Compound; Space group; System; Functional; Result
Ti2MoPd; Fm-3m, #225; neutral Mo-on-Pd antisite defect, 32-atom host supercell, chemical potentials taken from the elemental phases; PBEsol; formation energy E_f 1.35 eV
Hf3Cu2Zn3; P-62m; -; r2SCAN+SOC; DOS near EF (about ±0.4 eV) 0.738 states/eV per atom
Co; P6/mmm, #191; (0001)-oriented surface, 5.6 Å thin film; LDA; magnetization M 1.66 μB/atom
Ca2CdO3; P-3m1, #164; -; ωB97X; "computed max. energy gap near EF 8.863 eV; computed highest occupied to lowest unoccupied eigenvalue gap 8.863 eV"